DFT results

At the B3LYP-D4/C-PCM with no outer waters level, the water-solvated cation C6H10NO6⁺ (singlet, protonated at amine N and carboxyl O ×3; ligand, in any protonation state: nitrilotriacetate) shows a r(O–H) for the most positive H of 0.978 Å and a zero-point vibrational energy of 471.2 kJ mol⁻¹.

According to hybrid DFT (HSE06), V_O defect in the interface region of SiO2 on Si(110) (0.6 Å into the amorphous SiO2 from interface 2, site bonded to 2 Si, EF at the VBM of Si, vs. O2 molecules) (remark: one site in one model; not converged with the cell's size; not checked against measurements) has a formation energy, charge state +2 of 7.01 eV.

At the r2SCAN + T-matrix and Boltzmann transport level, interstitial Li in monoclinic HfO2 (P21/c) (charge +1, no free-carrier scattering, averaged over directions) (remark: this method missed its lab check on dopants that give free carriers; the defect's scattering is probably a little low; the host's anharmonic force constants fit less well than usual) shows a lattice contribution to the thermal conductivity at 300 K with 1 × 10¹⁷ defects per cm³ of 13.0 W m⁻¹ K⁻¹, a phonon heat conductivity for 1 × 10¹⁸ defects per cubic centimetre at 300 K of 13.0 W m⁻¹ K⁻¹, a lattice thermal conductivity κl (300 K, 1e19 defects/cm³) of 12.9 W m⁻¹ K⁻¹, a lattice thermal conductivity at 300 K for a defect concentration of 1 × 10²⁰ cm⁻³ of 11.9 W m⁻¹ K⁻¹ and a 300 K lattice thermal conductivity at a defect density of 1E21 cm-3 of 8.23 W m⁻¹ K⁻¹.

According to transition-state theory on RPBE//r2SCAN+rVV10, the reaction Si-H* + GaMe3 → Si-GaMe2* + CH4 (ligand exchange on a hydrogen-ended surface) on H-terminated Si(111) (one H per surface Si atom) (lateral cell size 1.15 nm²) (remark: not checked against measurements) has a log10 of the reaction rate per free site (s⁻¹) from the gas phase at 1 Torr and 100 °C of -22.0, a log10 of the reaction rate per free site (s⁻¹) from the gas phase at 1 Torr and 200 °C of -17.3, a log10 of the reaction rate per free site (s⁻¹) from the gas phase at 1 Torr and 300 °C of -14.2 and a log10 of the reaction rate per free site (s⁻¹) from the gas phase at 1 Torr and 400 °C of -12.0.

At the PBE0-D3(BJ)//ωB97X-D3(BJ) level, the gas-phase electron-impact dissociative ionization e + Ni(CO)2(N2) → Ni(CO)2⁺ + N2 + 2e (remark: not checked against measurements; the double hybrid and the other functionals disagree) shows a 0 K thermochemical limit for the reaction of 8.14 eV.

At the DFT (r2SCAN) level, a Zn atom (bonded to 4 O; 2.94 Å from the defect) at an O vacancy holding one H (charge +1; as H on metal; the missing O was bonded to 1 In, 1 Ga and 1 Zn; nearest metals Ga at 2.0 Å, Zn at 2.0 Å, In at 2.5 Å, Zn at 3.2 Å and In at 3.4 Å) in non-crystalline InGaZnO4 (remark: such values missed their lab check; a learned potential made the glass; the sign means little, as η is near 1) shows a C_Q (e²qQ/h) of ⁶⁷Zn of -19.9 MHz and a quadrupolar asymmetry parameter ηQ of 0.94.

According to r2SCAN+rVV10 with HSE06 band edges, an interstitial copper atom (Cu_i) in zinc-blende gallium(III) antimonide (F-43m) (remark: a lower state may be missing) has a most positive stable charge of 1 e.

According to ωB97M-V/SMD//B3LYP-D4, Si–O bond cleavage in Si(OSiH3)3-OH (SiO2 cluster model) by two HF molecules in aqueous solution (3 additional explicit water molecules, 1 M preassociated etchant, associative pathway) (remark: this method missed its lab check) has a Gibbs free energy of activation ΔG‡ at 25 °C for the greatest climb from the reactants or any previously reached minimum of 65.2 kJ mol⁻¹ and a common logarithm of the transition-state theory (TST) rate per bond per second with 1 molar pre-associated etchant at 25 °C of 1.4.

According to r2SCAN+rVV10, an individual Cu adatom on a one-atom-thick Zn overlayer lattice-matched to its Cu(111) substrate (remark: not checked against measurements; the added element's arrangement is assumed) has an activation energy for adatom hopping along the easiest direction of 0.016 eV.

At the DD-r2SCAN level, interstitial Au in β-Si3N4 (P63/m) (net spin 1 μB at charge 0 and 0 μB at charge -1) (remark: such values missed their lab check) shows a photon energy of vertical emission on electron capture at charge 0, if radiative of 1.95 eV, a vertical optical transition energy for electron ionization at q = -1 of 3.72 eV, a vertical optical emission energy, defect to valence band, charge -1 before capture of 3.23 eV and a vertical optical transition energy for hole ionization at q = 0 of 5.00 eV.

At the r2SCAN-D4//ωB97X-D3(BJ) level, gaseous AsFBr (name: bromofluoroarsenic) (remark: not checked against measurements; a ground state's spin is unsure) shows an AEA of 1.41 eV and a vertical detachment energy of the anion of 1.54 eV.

At the DFT (r2SCAN) level, the Σ41 (443)[1-10] symmetric tilt grain boundary in fcc Ir (remark: not checked against measurements; a lower structure may exist; the cut leaves faces that lie above the crystal's plain ones) shows a work of separation per unit area of 4.82 J/m2.

At the HSE06 ΔSCF on r2SCAN+rVV10 geometries level, a C atom (in C3H9NSi; bonded to 3 H and Si) of the adsorbed product of the step O-SiMe2(NMe2)* + H → O-SiMe(NMe2)* + CH4 (earlier: SiMe2(NMe2)2 binds at O-H and loses NMe2 as HNMe2) on α-cristobalite SiO2(101) with 4.9 single silanols per nm² (coverage 0.61 per nm²) (remark: not checked against measurements; the product may have lower forms) shows a C 1s photoemission peak shift on the binding-energy scale, taking C coordinated to 3 H and one Si in vapor-phase SiMe2(NMe2)2 as zero of 0.35 eV.

At the scalar-relativistic CCSD(T) level, the He–As pair (neutral atoms, isolated) (b = 0 trajectory on the lowest electronic state found, as a function of relative translational energy) (remark: not checked against measurements) shows a distance of closest approach at 1000 eV of 0.2315 Å and a distance of closest approach at 3000 eV of 0.1318 Å.

According to r2SCAN on PBEsol geometries, tantalum solute on a ruthenium site at an edge ⟨a⟩ dislocation on the basal plane of elemental ruthenium (P6_3/mmc) (b = 1/3⟨11-20⟩, ξ ∥ ⟨1-100⟩, gliding on (0001), periodic images of the defect 9.3 Å apart along the line) (remark: this method missed its lab check in other metals) has a defect–dislocation binding energy, positive for attraction of 1.17 eV.

At the ωB97M-V/SMD//B3LYP-D4 with 12 explicit outer waters level, [Co(C2H7O7P2)(H2O)4]⁺ in aqueous solution (octahedral, quartet, ligand bound by 2 phosphoryl O, protonated at alcohol O and phosphoryl O ×3; ligand, in any protonation state: 1-hydroxyethane-1,1-diphosphonate) shows a total intrinsic atomic orbital (IAO) charge on the outer waters of 0.42 e.

At the r2SCAN with half a core hole level, an O atom (neighbours Zn at 1.98 Å (which has 4 O), In at 2.12 Å (5 O), In at 2.13 Å (5 O), In at 2.31 Å (6 O)) in amorphous In-Zn oxide (In:Zn = 1:3) (defect-free, quenched sample 2, 1 eV broadening, energy scale calibrated to ZnO's measured peak) (remark: such values missed their lab check; a learned potential made the glass) shows a X-ray absorption onset E_onset at the O K edge (0.25 Mb criterion) of 531.37 eV, an O K-edge XAS centroid (528–548 eV) of 538.78 eV, a position of the 1st of 3 absorption peaks at the O K edge of 534.2 eV, an energy of the 2nd of 3 peaks in the O K-edge XANES of 539.5 eV and an energy of the 3rd of 3 absorption maxima at the oxygen K edge of 545.6 eV.

According to ωB97M-V/C-PCM//B3LYP-D4, the aqueous cleavage of the Si-O bond of SiF3-OSi(OH)3 (a cluster model of SiO2) by HF with H3PO4 (3 further explicit waters, etchant at 1 mol/L, its parts already together, associative path) (remark: this method missed its lab check) has a Gibbs free energy of the fourth intermediate (adduct) relative to the separated reactants at 25 °C of 37.0 kJ mol⁻¹, a Gibbs energy change from the separated reactants to the fifth transition state (Si–O bond rupture) at 25 °C of 40.1 kJ mol⁻¹ and a Gibbs free energy of the product complex relative to the separated reactants at 25 °C of 26.2 kJ mol⁻¹.

According to DFT-LDA, polar orthorhombic (Pca21) ZrO2 with Sc on 6.25% of the cation sites and compensating vacancies on 1.56% of the O sites ((111) film with εxx = εyy = +2% in the film plane, one Zr30Sc2O63 SQS supercell, homogeneous reversal, former spacer layers carrying the polarization afterwards and former polar layers acting as spacers) (remark: the same calculation in r2SCAN+rVV10 missed its lab check; real films switch at far lower fields) has an ideal coercive field from the steepest point of the switching energy profile, forward of 5.2 MV/cm and a backward-switching intrinsic Ec, from the steepest gradient of the energy–polarization path of 4.3 MV/cm.

According to rev-vdW-DF2, an ordered monolayer of the carboxylic acid C13H26O2 (R-COOH → RCOO* + ½ H2, R = dodecyl) on Co(0001) (clean surface) (5.44 molecules per square nanometre, with 2 in the computational cell) (remark: this kind of calculation missed its lab check; such changes were mostly too negative) has a coating-induced work function change of -1.62 eV.

According to r2SCAN+rVV10, polar orthorhombic (Pca21) ZrO2 with Co on 3.12% of the cation sites and compensating vacancies on 1.56% of the O sites (stress-free, one Zr31CoO63 SQS, monodomain, 1 = long axis, 3 = polarization direction with fluorite as the nonpolar reference) (remark: not checked against measurements) has a piezoelectric stress coefficient e33 of -1.52 C/m², a piezoelectric stress coefficient e31 of -1.54 C/m², a piezoelectric stress coefficient e32 of -1.91 C/m², a piezoelectric stress coefficient e15 of -0.24 C/m² and a piezoelectric stress coefficient e24 of 0.70 C/m².

According to hybrid DFT (HSE06), the vacancy-hydrogen pair (v_Zn–H_i) in zincite (zinc monoxide) (charge 0, spin 1/2, about C1 symmetry, nucleus: H with 1 O at 0.98 Å, part of the defect, 2.83 Å from the atom with the most spin) has a weakest principal component of the ¹H hyperfine interaction of -3.00 MHz, a middle principal ¹H HFC value by magnitude of -3.27 MHz and a largest-magnitude eigenvalue of A(¹H) of 6.54 MHz.

According to binary-encounter-Bethe (BEB) theory on Hartree-Fock orbitals with an ωB97M-V threshold, gaseous Rh(acac)(C4H6) (name: (acetylacetonato)(butadiene)rhodium) (remark: not checked against measurements; Hartree-Fock's electronic state may differ from DFT's) has a total electron ionization (EI) cross-section maximum of 28.9 Å² and an electron energy at the peak of the ionisation cross section of 80 eV.

At the r2SCAN+rVV10 level, the reaction Mo(PhEt)2 → C16H19Mo* + H* (by C-H scission; Mo(PhEt)2 = bis(ethylbenzene)molybdenum) at a full inhibitor layer of ethanol (bound by EtOH → C2H5O* + ½ H2; 5.9 per nm²) on bare (110) face of molybdenum (slab cell with a surface area of 1.54 nm²) (remark: an unconfirmed saddle) shows a qB(reacting C, TS) from Bader charge analysis of -0.28 e and a qB(reacting H, TS) from Bader charge analysis of -0.17 e.

At the scalar-relativistic r2SCAN level, a homonuclear pair of neutral aluminum atoms in isolation (lowest-energy state found, separate α and β spatial orbitals) shows a ⟨S²⟩ at 0.1 Å of 2.00, a ⟨S²⟩ at 0.125 Å of 2.00, a ⟨S²⟩ at 0.15 Å of 2.00, a ⟨S²⟩ at 0.2 Å of 0.00, a ⟨S²⟩ at 0.25 Å of 0.00 and a ⟨S²⟩ at 0.3 Å of 0.00.

According to DD-RSH-CAM, an aluminum-for-lead substitution (Al_Pb) in lead zirconium oxide (Pbam) (Wyckoff letter h, multiplicity 4, 8-fold coordinated by O, mean bond length 2.73 Å) has a shortest Al–O separation, defect charge +1 of 1.81 Å, an aluminum displacement from the lattice site in the +1 charge state of 0.58 Å, a shortest Al–O separation, defect charge -1 of 1.87 Å and an aluminum displacement from the lattice site in the -1 charge state of 0.98 Å.

At the scalar-relativistic r2SCAN level, the He–Fe pair (neutral atoms, isolated) (lowest-lying state found, taken as positive with the positive pole at Fe) shows a μ(R = 0.05 Å) of 0.63 D, a μ(R = 0.07 Å) of 0.76 D, a μ(R = 0.1 Å) of 0.75 D, a μ(R = 0.125 Å) of 0.71 D, a μ(R = 0.15 Å) of 0.70 D and a μ(R = 0.2 Å) of 1.19 D.

At the harmonic transition-state theory on rev-vdW-DF2 level, the reaction SiCl3OH* → SiCl3* + OH* on Si-terminated tetragonal MoSi2(112) (remark: this method missed its lab check on barriers) shows a log10 of the forward rate coefficient in s⁻¹ at 200 °C of 3.4, a log10 of the forward rate coefficient in s⁻¹ at 300 °C of 4.8, a log10 of the forward rate coefficient in s⁻¹ at 400 °C of 5.9, a log10 of the reverse rate constant in s⁻¹ at 300 °C, per site at unit coverages of -4.1 and a log10 of the reactive sticking coefficient at 300 °C of -7.6.

At the ωB97M-V//ωB97X-D3(BJ) level, the gas-phase ion-pair formation e⁻ + PGMEA → CH3CHOC(O)CH3⁺ + CH2OMe⁻ (rearranged) + e⁻ (parent molecule: 1-methoxy-2-propyl acetate) (remark: not checked against measurements) shows a 0 K thermochemical limit for the reaction of 8.37 eV.

At the scalar-relativistic r2SCAN level, the Mo–Tc pair (neutral atoms, isolated) (CM-frame energies, classical scattering off the repulsive wall of the lowest electronic state found) (remark: not checked against measurements) shows a transport cross-section σtr at E = 100 eV of 4.34 Å², a transport cross-section σtr at E = 300 eV of 2.96 Å², a transport cross-section σtr at E = 1000 eV of 1.75 Å² and a transport cross-section σtr at E = 3000 eV of 0.930 Å².

At the RPBE//rev-vdW-DF2 level, PH3(ads) → PH2(ads) + H(ads) on the Rh(211) surface (remark: not checked against measurements) shows a reaction energy E_rxn, non-interacting separate adsorbates of -0.90 eV.

According to rev-vdW-DF2//r2SCAN+rVV10, MoF6 adsorbed on a full inhibitor layer of acetylacetone (enol) (bound by Hacac → C5H7O2* + ½ H2; 2.7 per nm²), less one molecule per cell, on bare W(110) (1.48 nm² cell) (remark: not checked against measurements) has a molecular ΔE_ads (negative for binding) of -3.18 eV.